First-principles data

Formula  Case  Theory  Remark  Result
H-covered InN(0001) surface  reaction In(CH3)3(g) + H* → In(CH3)2* + CH4(g) (exchange with a surface group; the molecule's C atom bonds to the surface group's H atom, and the rest of the molecule stays on the surface) at a surface In atom, 0.75 ML H coverage, 1.30 nm² surface cell  r2SCAN+rVV10  not checked against measurements; a carrier lies partly on the slab's underside; other bonds change too; the product isn't quite the equation's  reaction energy ΔE, separated reactants → adsorbed products (before desorption) -1.92 eV
a-SiO₂ (4.1 OH/nm²)  reaction O-H* + O-GeBr3* → (O)2GeBr2* + HBr (later ligand exchange; following O-H* + GeBr4 → O-GeBr3* + HBr; the grafted Ge is bonded to one O of the surface), lateral cell size 1.45 nm²  RPBE//r2SCAN+rVV10  not checked against measurements; one patch of a glass that a learned potential made  energy of the separated products relative to the initial state 0.71 eV; E_adsorbed products − E_reactants, before desorption 0.68 eV; E_des of the gas-phase product 0.03 eV
AlHF* dissociation to AlF* + H* at the (111) surface of platinum  -  r2SCAN+rVV10//rev-vdW-DF2  this method puts whole depositions too far uphill  reaction energy for separately adsorbed reactants and products -1.64 eV
SiH₂I₂* scission to SiHI₂* + H* on Si-terminated IrSi (011) (axis convention b < a < c) precovered by 19.1 Ir nm⁻²  lateral cell area: 1.57 nm²  optB88-vdW//rev-vdW-DF2  not checked against measurements; it may split as it lands; the surface itself rearranges; an adsorbed state may be short-lived  reaction energy for separately adsorbed reactants and products -1.86 eV
CH₂CCH* dissociation to CHCCH* + H* at the (100) surface of iridium  -  optB88-vdW//rev-vdW-DF2  not checked against measurements  reaction energy for separately adsorbed reactants and products 0.42 eV
elementary step *WCl₆ + *AlH₃ → *WCl₅ + *AlH₃Cl on the W(110) surface  -  RPBE//rev-vdW-DF2  this method puts whole depositions too far uphill  reaction energy for separately adsorbed reactants and products -3.47 eV
reaction Al(N(CH3)2)2(Me-amd)* → Al(N(CH3)2)(Me-amd)* + N(CH3)2* on Al-terminated NiAl(100)  Me-amd: N,N'-dimethylacetamidinate  RPBE//rev-vdW-DF2  this method puts whole depositions too far uphill  reaction energy for separately adsorbed reactants and products -0.12 eV
Si(100)(2×1)-Cl, one Cl atop each dimer atom  etch step Cl(g) → Cl (on the site's own Si), with the surface's P-Si and Si-Cl parted, and Si-Cl formed (the first reaction of Cl• near the Si-Si dimer bond of (*Si)2(*SiCl)SiCl; doped with P; P in place of a subsurface Si, two bonds from the site), A = 1.18 nm² per surface cell  RPBE//r2SCAN+rVV10  not checked against measurements; without the halogen atom's spin-orbit coupling  reaction energy from the separated reactants to the product -2.45 eV
the reaction Si3H8* + F* → SiH3SiH2SiH2* + HF* on Si/Ti-terminated C54-TiSi2(131) (axes a < b < c)  -  RPBE//rev-vdW-DF2  not checked against measurements; a bond is so stretched that an adsorbate may be little more than its pieces  reaction energy for separately adsorbed reactants and products 0.71 eV
Al(CH₂CHCH₂)(CH₃)(ads) → Al(CH₃)(ads) + CH₂CHCH₂(ads) on Ni₂Al₃(101̄1) with Al termination  -  r2SCAN+rVV10//rev-vdW-DF2  this method puts whole depositions too far uphill  reaction energy for separately adsorbed reactants and products -0.59 eV
OH-covered bixbyite In₂O₃(111), bridging OH site density 3.4 per nm²  reaction O-InMe2* + OH → O-InMe(OH)* + Me (ligand's substitution by a radical; following O-H* + InMe3 → O-InMe2* + CH4; the grafted In is bonded to one O and one OH of the surface), lateral cell area of 1.78 nm²  HSE06-D3(BJ)//r2SCAN+rVV10  not checked against measurements; other bonds change too  ΔE_rxn from the separated reactants to the separated products -0.99 eV; desorption energy of the gas-phase product 0.19 eV
CH₃C(O)CHCCH₂_ad → CH₃C(O)CHCCH_ad + H_ad on the (010) facet of ScSi terminated by both Sc and Si (axis lengths c < a < b)  -  RPBE//rev-vdW-DF2  not checked against measurements  reaction energy for separately adsorbed reactants and products 0.17 eV